Calculated properties

compound & space group & case & functional & calculated E_gap [eV] & experiment \\
\hline
(110) Pt2Mo-type VNi2 surface & Immm & slab thickness = 10.3 Å & GGA-PBE & 0.0 & - \\
wurtzite cuprous iodide & P63mc & - & rev-vdW-DF2 & 1.2 & CuI (F-43m): band gap = 3.1 eV (approximate value) \\